Crystal, Space group, Case, Functional, Remark, Result
In3PAs2, P-3m1, -, GFN1-xTB (tight binding), without LO-TO splitting, highest phonon wavenumber at q = 0 (without LO–TO splitting) 293 cm⁻¹
Mn2WV2, "R-3m, rhombohedral", with the lattice vectors of V2WMo2, r²SCAN, doubtful, average DOS within approximately ±0.2 eV of the Fermi level 0.767 states/eV per atom; degree of spin polarisation around EF -16.56 %; maximum atom-resolved spin moment 3.526 μB